Simulation summary

With r2SCAN ΔSCF on r2SCAN+rVV10 geometries, we obtain for a surface Zn atom (bonded to 3 O, and to O of the adsorbate; 1.4 Å below the adsorbate-free surface's top heavy atom; one of 2 alike) beside the adsorbed product of the step OH* + HCOOH → O2CH* + H2O on hydroxylated w-ZnO(0001) with a bridging OH coverage of 5.6 nm⁻² (adsorption density 0.92 nm⁻²) (remark: the slab has an unscreened polarization field; the slab's own field lowers the top's lines by roughly 0.2 eV against the substrate's; its calibration, in a metal, may not carry over; the product may have lower forms) a Zn 2p3/2 binding energy (referenced to the vacuum level of the adsorbate-free surface, calibrated to one measured line) of 1024.26 eV.